Calculated properties

crystal  symmetry  functional  cell volume per atom [Å³/atom]
Au2Mg3Ru  P4/mmm  r²SCAN  16